DFT results

At the DFT (r2SCAN) level, Ge3Ni2Ru2Si (Pm) shows a volume of 14 Å³/atom. At the mBEEF level, PdY (Cmcm) shows a density of states within about 0.2 eV of the Fermi level of 0.668 states/eV per atom and a mean Fermi velocity of 4.741 10⁵ m/s. According to r2SCAN+D3(BJ), Hf2NbS10Zr2 (P3m1) (+1% biaxial strain in the (0001) plane) has a lattice constant a of 3.629 Å, a lattice constant c of 29.11 Å, a density of 4.767 g/cm³, a mean distance to the nearest neighbour of 2.541 Å, a shortest distance from Zr to its first shell of neighbours of 2.554 Å and a longest distance from Zr to its first shell of neighbours of 2.554 Å. According to PBEsol+DMFT, MnCo (Pm-3m) (+4.5% uniaxial strain along [001], other dimensions held) has a largest lasting moment of a d shell in the paramagnet of 3.247 μB and a largest instantaneous moment of a d shell of 3.475 μB. According to PBEsol+SOC, PdNi6Au3Sn2 (P-3m1) has a density of states within about 0.4 eV of the Fermi level of 0.756 states/eV per atom. According to WC, Hf3MgN (Pm-3m) has a bulk modulus of 148 GPa. At the PBEsol+SOC level, AgGdOSe (P4/nmm) (on the lattice of LaAgOSe) shows a magnetic moment of 1.7 μB/atom. At the DFT (PBEsol) level, Cd2Pb2S3Te (Amm2) shows an electron effective mass of 0.36 m_e. According to DFT (r2SCAN), Ni2Al (Pnma) (on the lattice of Pd2Al) has a mean distance to the nearest neighbour of 2.593 Å and a mean distance from the Ni site to its 13 nearest neighbours of 2.783 Å. At the r2SCAN+rVV10 level, S4Se6Sn5 (P3m1) shows a computed smallest direct gap of 1.147 eV. At the hybrid DFT (HSE06) level, Sn5SSe3Te (I4mm) (-1% uniaxial strain along [001]) (remark: doubtful: the gap is so narrow that the bands may be crossed or inverted) shows a computed smallest direct gap of 0.199 eV. According to GLLB-SC, β-zinc pyrovanadate (+5.4% shear strain between [010] and [100]) has a computed band gap of 3.9 eV.